rev-vdW-DF2 gives a neutral native titanium interstitial in TiNb2WC2 (space group Pm, #6) (24 atoms per supercell) a DOS within ~0.4 eV of EF of 0.503 states/eV per atom.
r2SCAN+D3(BJ)-ATM predicts that the neutral gallium vacancy (site 3 of 3) in ordered In0.25Ga0.5Al0.25As (space group Pmm2, #25) (32 atoms per supercell) has a calculated maximum gap around the Fermi energy of 0.860 eV and a calculated highest occupied to lowest unoccupied eigenvalue gap of 0.000 eV.
DFT (r2SCAN) predicts that Co6NiAgCu4 (space group Cm, #8) has an average nearest-neighbor distance around Ag (CN = 12) of 2.595 Å and an average nearest-neighbor distance around Ni (CN = 12) of 2.552 Å.
HSE12s gives Cu3Al (space group P63/mmc, #194) a DOS within ~0.2 eV of EF of 0.249 states/eV per atom.